HSE06 ΔSCF on r2SCAN+rVV10 geometries predicts that an Al atom (bonded to 3 C, and to O of the surface) of intact adsorbed Al(iBu)3 on (0001)-oriented α-Al<sub>2</sub>O<sub>3</sub> with its surface hydroxylated to 15.3 bridging OH per nm² (coverage 0.73 × 10¹⁴ cm⁻²) (remark: not checked against measurements) has a core-level Al 2p3/2 binding-energy shift (relative to Al bonded to 3 C in gaseous Al(iBu)3) of -2.05 eV.
PBEsol ΔSCF on r2SCAN+rVV10 geometries predicts that a surface Al atom (bonded to 3 N, and to O of the adsorbate; level with the adsorbate-free surface's top heavy atom; Al-N 1.78 to 1.92 Å, Al-adsorbate O 1.82 Å) beside intact adsorbed W(CO)6 on bare AlN (10-10) substrate (coverage 1.08 × 10¹⁴ cm⁻²) (remark: its lab check passed, but had no case like this; at best metastable, as a reacted form is lower; a bond of the surface opens) has a ΔBE(Al 2p3/2) vs. the substrate peak of 0.05 eV.